Calculated properties

tetragonal BaSr2CaPd (P4/mmm, #123) by MS2 (remark: doubtful: it includes the strain energy of another functional's geometry) → enthalpy of formation -0.21 eV/atom
ZrAuCu4 (F-43m) by TPSS (remark: doubtful: it includes the strain energy of another functional's geometry) → enthalpy of formation -0.28 eV/atom
ScInY2N4 (C2/m) by HSE06 → enthalpy of formation -1.34 eV/atom
GaNbO4 (C2/m) by LDA (remark: doubtful: it includes the strain energy of another functional's geometry) → enthalpy of formation -2.70 eV/atom
orthorhombic TaZrCN (Pmm2, #25) by LDA → enthalpy of formation -1.29 eV/atom
tetragonal ZnTl2SnAs4 (I-42m, #121) by r2SCAN+SOC → enthalpy of formation -0.10 eV/atom
orthorhombic K2PdO2 (Cmc2_1, #36) by BLYP (remark: doubtful: it includes the strain energy of another functional's geometry) → enthalpy of formation -1.14 eV/atom
RbC2O2 (C2/m) by LDA (remark: doubtful: it includes the strain energy of another functional's geometry) → enthalpy of formation -1.20 eV/atom
monoclinic ScPS2Se2 (C2, #5) by WC → enthalpy of formation -0.76 eV/atom
CaAg2SiSe4 (I-42m) by HSE06 → enthalpy of formation -0.80 eV/atom
trigonal VTaCSe2 (P3m1, #156) by LDA → enthalpy of formation -0.80 eV/atom
orthorhombic BaSrAg4Ge2Si2 (Amm2, #38) by r2SCAN+rVV10 → enthalpy of formation -0.33 eV/atom